Calculated properties

NiMn2S4 (space group Imma) / r²SCAN / formation enthalpy: -0.8 eV atom⁻¹
cubic perovskite SrVO3 / r²SCAN / formation enthalpy: -3.0 eV atom⁻¹
NaCdAs (space group F-43m) / r²SCAN / formation enthalpy: -0.5 eV atom⁻¹
CoTe2O5 (space group Pnma) / r2SCAN+U / formation enthalpy: -1.2 eV atom⁻¹
RbInBr2 (space group R-3m) / r2SCAN+rVV10 / formation enthalpy: -1.3 eV atom⁻¹
hexagonal CsMgCl3 (space group P63/mmc) / r2SCAN+U / formation enthalpy: -2.3 eV atom⁻¹
Ruddlesden–Popper Ba3Zr2O7 / r²SCAN / formation enthalpy: -3.5 eV atom⁻¹
Ca3MgSi2O8 (space group P21/c) / r²SCAN / formation enthalpy: -3.3 eV atom⁻¹; vs lab value: formation enthalpy -4567.7 kJ/mol (merwinite, 298 K)